Calculated properties

bare Ru(0001), bis(cyclopentadienyl)cobalt adsorbed on a full inhibitor layer of aniline (bound by aniline → C6H6N* + ½ H2; 1.9 per nm²), less one molecule per cell,, 1.57 nm² cell
functional: transition-state theory on rev-vdW-DF2//r2SCAN+rVV10
remark: not checked against measurements; with estimated vibrations
Arrhenius activation energy of molecular desorption (250 °C): 1.35 eV
log10 of the rate constant of molecular desorption in s⁻¹ (150 °C): 1.8
log10 of the rate constant of molecular desorption in s⁻¹ (250 °C): 4.9
log10 of the rate constant of molecular desorption in s⁻¹ (350 °C): 6.9

aminated monoclinic HfO2(001), with 3.8 bridging NH2 and 3.8 bridging OH per nm², HfCl4 adsorbed on a full inhibitor layer of butanethiol (bound by BuSH + NH2* → C4H9S* + NH3; 3.8 per nm²), less one molecule per cell,, 1.06 nm² cell
functional: transition-state theory on r2SCAN+rVV10
remark: not checked against measurements; the slab has a lower form; with estimated vibrations
Arrhenius activation energy of molecular desorption (250 °C): 2.11 eV
log10 of the prefactor of molecular desorption in s⁻¹ (250 °C): 17.9
log10 of the rate constant of molecular desorption in s⁻¹ (150 °C): -7.3
log10 of the rate constant of molecular desorption in s⁻¹ (250 °C): -2.5
log10 of the rate constant of molecular desorption in s⁻¹ (350 °C): 0.8

amorphous SiO2 with 4.1 OH per nm², HfCl4 adsorbed on a full inhibitor layer of (dimethylamino)dimethyl(octyl)silane (bound by SiMe2(nOct)(NMe2) + H* → SiC10H23* + C2H7N; 2.8 per nm²), less one molecule per cell,, 1.45 nm² cell
functional: transition-state theory on r2SCAN+rVV10
remark: not checked against measurements; one patch of a glass that a learned potential made; the reference layer relaxed to a lower form; the slab has a lower form; with estimated vibrations
Arrhenius activation energy of molecular desorption (250 °C): 0.96 eV
log10 of the prefactor of molecular desorption in s⁻¹ (250 °C): 17.5
log10 of the rate constant of molecular desorption in s⁻¹ (150 °C): 6.1
log10 of the rate constant of molecular desorption in s⁻¹ (250 °C): 8.3
log10 of the rate constant of molecular desorption in s⁻¹ (350 °C): 9.7

clean (100) surface of TiN, TiBr4 adsorbed on a full inhibitor layer of aniline (bound by aniline → C6H6N* + ½ H2; 4.5 per nm²), less one molecule per cell,, in-plane cell area 1.78 nm²
functional: transition-state theory on optB88-vdW//r2SCAN+rVV10
remark: not checked against measurements; with estimated vibrations
Arrhenius activation energy of molecular desorption (400 °C): 0.62 eV
log10 of the rate constant of molecular desorption in s⁻¹ (250 °C): 10.8
log10 of the rate constant of molecular desorption in s⁻¹ (400 °C): 12.2
log10 of the rate constant of molecular desorption in s⁻¹ (550 °C): 13.0

bare W(110), H2O adsorbed on a full inhibitor layer of diethyl sulfide (bound by Et2S → C2H5S* + C2H5*; 2.7 per nm²), 1.48 nm² cell
functional: transition-state theory on r2SCAN+rVV10
remark: this method missed its lab check on layers' densities and losses; the reference surface relaxed to a lower form
Arrhenius activation energy of molecular desorption (250 °C): 0.30 eV
log10 of the prefactor of molecular desorption in s⁻¹ (250 °C): 15.2
log10 of the rate constant of molecular desorption in s⁻¹ (150 °C): 11.6
log10 of the rate constant of molecular desorption in s⁻¹ (250 °C): 12.3
log10 of the rate constant of molecular desorption in s⁻¹ (350 °C): 12.8
log10 of the rate constant of molecular desorption in s⁻¹ (450 °C): 13.1